First-principles data

amorphous phase of In-Ga-Zn-O with 3:1:2 cation stoichiometry, Ga atom (neighbours O at 1.86, 1.88, 1.94 and 2.30 Å; nearest metal Ga at 2.97 Å; 1.69 Å from the defect) with the most spin in its sphere at an O vacancy with one H 2.7 Å away (charge 0; as H on metal; the missing O was bonded to 1 In, 1 Ga and 2 Zn; the metals nearest to the vacant site are Ga at 1.7 Å, In at 2.0 Å, Zn at 2.8 Å, Zn at 3.0 Å and Zn at 3.0 Å) by r²SCAN (remark: not checked against measurements; a learned potential made the glass; it may ionize in a larger cell; this method's Ga and In couplings were 30 to 70% too small in two measured radicals; the isotropic part lacks core polarization; this form is never the stable one in HSE06) -> ⁶⁹Ga isotropic hyperfine coupling constant 1814 MHz, ⁶⁹Ga principal hyperfine coupling (smallest in magnitude) 1749 MHz, intermediate-magnitude principal value of the ⁶⁹Ga hyperfine tensor 1751 MHz, largest-magnitude principal component of the gallium-69 hyperfine interaction 1941 MHz
a-InGaZnO4 model prepared by cooling at 270 K/ps, Ga atom (neighbours O at 1.78, 1.83 and 1.88 Å; H at 2.08 Å; nearest metal In at 2.72 Å; 2.08 Å from the defect) at an O vacancy holding one H (charge 0; as H on metal; the missing O was bonded to 2 In and 1 Ga; nearest metals In at 2.0 Å, In at 2.1 Å, Ga at 2.2 Å, Ga at 3.4 Å and In at 3.5 Å) by HSE06 on r²SCAN geometries (remark: not checked against measurements; a learned potential made the glass; the structure isn't a minimum in HSE06; this method's Ga and In couplings were 30 to 70% too small in two measured radicals; the isotropic part lacks core polarization; this form is never the stable one in HSE06) -> ⁶⁹Ga isotropic hyperfine coupling constant 486 MHz, ⁶⁹Ga principal hyperfine coupling (smallest in magnitude) 448 MHz, intermediate-magnitude principal value of the ⁶⁹Ga hyperfine tensor 454 MHz, largest-magnitude principal component of the gallium-69 hyperfine interaction 556 MHz
amorphous phase of In-Ga-Zn-O with 2:3:1 cation stoichiometry, Ga atom (neighbours O at 1.82, 1.84 and 1.85 Å; nearest metal In at 2.96 Å; 2.19 Å from the defect) at an O vacancy with one H 4.0 Å away (charge 0; as H on metal; the missing O was bonded to 2 In and 2 Ga; the metals nearest to the vacant site are In at 1.7 Å, Zn at 1.8 Å, Ga at 2.2 Å, Ga at 3.2 Å and Ga at 3.6 Å) by HSE06 on r²SCAN geometries (remark: not checked against measurements; a learned potential made the glass; it may ionize in a larger cell; this method's Ga and In couplings were 30 to 70% too small in two measured radicals; the isotropic part lacks core polarization; this form is never the stable one in HSE06) -> ⁶⁹Ga isotropic hyperfine coupling constant 623 MHz, ⁶⁹Ga principal hyperfine coupling (smallest in magnitude) 576 MHz, intermediate-magnitude principal value of the ⁶⁹Ga hyperfine tensor 583 MHz, largest-magnitude principal component of the gallium-69 hyperfine interaction 709 MHz
amorphous In-Ga oxide (In:Ga = 2:1), Ga atom (neighbours O at 1.83, 1.85 and 1.87 Å; nearest metal In at 3.09 Å; 1.83 Å from the defect) with the most spin in its sphere at an O vacancy (charge +1; the missing O was bonded to 2 In and 1 Ga; nearest metals Ga at 1.8 Å, In at 2.1 Å, In at 2.3 Å, In at 3.2 Å and Ga at 3.3 Å) by HSE06 on r²SCAN geometries (remark: not checked against measurements; a learned potential made the glass; the structure isn't a minimum in HSE06; it may ionize in a larger cell; this method's Ga and In couplings were 30 to 70% too small in two measured radicals; the isotropic part lacks core polarization; this form is never the stable one in HSE06) -> ⁶⁹Ga isotropic hyperfine coupling constant 1537 MHz, ⁶⁹Ga principal hyperfine coupling (smallest in magnitude) 1492 MHz, intermediate-magnitude principal value of the ⁶⁹Ga hyperfine tensor 1495 MHz, largest-magnitude principal component of the gallium-69 hyperfine interaction 1624 MHz
non-crystalline Ga2O3, Ga atom (neighbours O at 1.89, 1.92, 2.09 and 2.09 Å; nearest metal Ga at 3.05 Å; 1.76 Å from the defect) with the most spin in its sphere at an O vacancy with one H 2.5 Å away (charge 0; as H on metal; the missing O was bonded to 3 Ga; the metals nearest to the vacant site are Ga at 1.8 Å, Ga at 1.8 Å, Ga at 2.5 Å, Ga at 3.1 Å and Ga at 3.4 Å) by HSE06 on r²SCAN geometries (remark: not checked against measurements; a learned potential made the glass; this method's Ga and In couplings were 30 to 70% too small in two measured radicals; the isotropic part lacks core polarization; this form is never the stable one in HSE06) -> ⁶⁹Ga isotropic hyperfine coupling constant 2735 MHz, ⁶⁹Ga principal hyperfine coupling (smallest in magnitude) 2673 MHz, intermediate-magnitude principal value of the ⁶⁹Ga hyperfine tensor 2675 MHz, largest-magnitude principal component of the gallium-69 hyperfine interaction 2857 MHz
amorphous oxide of Ga and Zn in the atomic ratio 1:1, Ga atom (neighbours O at 1.79, 1.85 and 1.87 Å; H at 1.64 Å; nearest metal Zn at 3.01 Å; 1.64 Å from the defect) at an O vacancy holding one H (charge 0; as H on metal; the missing O was bonded to 2 Ga and 1 Zn; nearest metals Ga at 1.7 Å, Ga at 1.9 Å, Zn at 2.3 Å, Zn at 3.0 Å and Zn at 3.3 Å) by r²SCAN (remark: not checked against measurements; a learned potential made the glass; it may ionize in a larger cell; this method's Ga and In couplings were 30 to 70% too small in two measured radicals; the isotropic part lacks core polarization; this form is never the stable one in HSE06) -> ⁶⁹Ga isotropic hyperfine coupling constant 634 MHz, ⁶⁹Ga principal hyperfine coupling (smallest in magnitude) 603 MHz, intermediate-magnitude principal value of the ⁶⁹Ga hyperfine tensor 604 MHz, largest-magnitude principal component of the gallium-69 hyperfine interaction 694 MHz
amorphous phase of In-Ga-Zn-O with 4:2:3 cation stoichiometry, Ga atom (neighbours O at 1.84, 1.86 and 1.90 Å; nearest metal Zn at 3.14 Å; 1.94 Å from the defect) with the most spin in its sphere at an O vacancy holding one H (charge 0; as H on metal; the missing O was bonded to 1 In, 1 Ga and 2 Zn; nearest metals Zn at 1.8 Å, Ga at 1.9 Å, Zn at 2.1 Å, In at 2.6 Å and Zn at 3.3 Å) by r²SCAN (remark: not checked against measurements; a learned potential made the glass; it may ionize in a larger cell; this method's Ga and In couplings were 30 to 70% too small in two measured radicals; the isotropic part lacks core polarization; this form is never the stable one in HSE06) -> ⁶⁹Ga isotropic hyperfine coupling constant 2290 MHz, ⁶⁹Ga principal hyperfine coupling (smallest in magnitude) 2235 MHz, intermediate-magnitude principal value of the ⁶⁹Ga hyperfine tensor 2236 MHz, largest-magnitude principal component of the gallium-69 hyperfine interaction 2400 MHz
amorphous Ga-Zn oxide (Ga:Zn = 1:5), Ga atom (neighbours O at 1.84, 1.89 and 1.91 Å; nearest metal Ga at 2.76 Å; 1.7 Å from the defect) with the most spin in its sphere at an O vacancy (charge +1; the missing O was bonded to 1 Ga and 3 Zn; nearest metals Ga at 1.7 Å, Zn at 2.0 Å, Zn at 2.6 Å, Zn at 2.8 Å and Ga at 3.2 Å) by HSE06 on r²SCAN geometries (remark: not checked against measurements; a learned potential made the glass; this method's Ga and In couplings were 30 to 70% too small in two measured radicals; the isotropic part lacks core polarization; this form is never the stable one in HSE06) -> ⁶⁹Ga isotropic hyperfine coupling constant 2091 MHz, ⁶⁹Ga principal hyperfine coupling (smallest in magnitude) 2013 MHz, intermediate-magnitude principal value of the ⁶⁹Ga hyperfine tensor 2014 MHz, largest-magnitude principal component of the gallium-69 hyperfine interaction 2247 MHz
amorphous oxide of Ga and Zn in the atomic ratio 1:2, Ga atom (neighbours O at 1.85, 1.89, 2.04 and 2.12 Å; H at 1.68 Å; nearest metal Zn at 2.92 Å; 1.68 Å from the defect) at an O vacancy holding one H (charge 0; as H on metal; the missing O was bonded to 1 Ga and 3 Zn; nearest metals Ga at 2.0 Å, Zn at 2.0 Å, Zn at 2.5 Å, Zn at 2.5 Å and Zn at 2.8 Å) by r²SCAN (remark: not checked against measurements; a learned potential made the glass; this method's Ga and In couplings were 30 to 70% too small in two measured radicals; the isotropic part lacks core polarization; this form is never the stable one in HSE06) -> ⁶⁹Ga isotropic hyperfine coupling constant 40.3 MHz, ⁶⁹Ga principal hyperfine coupling (smallest in magnitude) 36.5 MHz, intermediate-magnitude principal value of the ⁶⁹Ga hyperfine tensor 36.8 MHz, largest-magnitude principal component of the gallium-69 hyperfine interaction 47.6 MHz
amorphous oxide of Ga and Zn in the atomic ratio 2:1, Ga atom (neighbours O at 1.85, 1.86, 1.88 and 1.88 Å; nearest metal Ga at 3.13 Å; 4.32 Å from the defect) at an O vacancy holding one H (charge 0; as H on metal; the missing O was bonded to 2 Ga and 2 Zn; nearest metals Zn at 1.9 Å, Ga at 2.0 Å, Zn at 2.4 Å, Ga at 2.4 Å and Zn at 3.4 Å) by LAK on r²SCAN geometries (remark: not checked against measurements; a learned potential made the glass; it may ionize in a larger cell; the isotropic part lacks core polarization; this form is never the stable one in HSE06) -> ⁶⁹Ga isotropic hyperfine coupling constant 138 MHz, ⁶⁹Ga principal hyperfine coupling (smallest in magnitude) 135 MHz, intermediate-magnitude principal value of the ⁶⁹Ga hyperfine tensor 135 MHz, largest-magnitude principal component of the gallium-69 hyperfine interaction 143 MHz
amorphous oxide of In and Ga in the atomic ratio 1:5, Ga atom (neighbours O at 1.81, 1.87, 1.88 and 1.89 Å; nearest metal Ga at 2.95 Å; 4.23 Å from the defect) at an O vacancy holding one H (charge 0; as H on metal; the missing O was bonded to 3 Ga; nearest metals Ga at 1.8 Å, Ga at 2.1 Å, Ga at 2.1 Å, In at 3.2 Å and Ga at 3.4 Å) by LAK on r²SCAN geometries (remark: not checked against measurements; a learned potential made the glass; it may ionize in a larger cell; the isotropic part lacks core polarization; this form is never the stable one in HSE06) -> ⁶⁹Ga isotropic hyperfine coupling constant 88.0 MHz, ⁶⁹Ga principal hyperfine coupling (smallest in magnitude) 86.0 MHz, intermediate-magnitude principal value of the ⁶⁹Ga hyperfine tensor 86.0 MHz, largest-magnitude principal component of the gallium-69 hyperfine interaction 93.0 MHz
amorphous oxide of In and Ga in the atomic ratio 1:2, Ga atom (neighbours O at 1.86, 1.88, 1.89 and 1.89 Å; H at 2.06 Å; nearest metal Ga at 3.13 Å; 2.06 Å from the defect) at an O vacancy with one H 3.7 Å away (charge 0; as H on metal; the missing O was bonded to 3 Ga; the metals nearest to the vacant site are Ga at 1.8 Å, Ga at 1.9 Å, In at 2.7 Å, Ga at 2.9 Å and Ga at 3.8 Å) by LAK on r²SCAN geometries (remark: not checked against measurements; a learned potential made the glass; the isotropic part lacks core polarization; this form is never the stable one in HSE06) -> ⁶⁹Ga isotropic hyperfine coupling constant 171 MHz, ⁶⁹Ga principal hyperfine coupling (smallest in magnitude) 164 MHz, intermediate-magnitude principal value of the ⁶⁹Ga hyperfine tensor 164 MHz, largest-magnitude principal component of the gallium-69 hyperfine interaction 183 MHz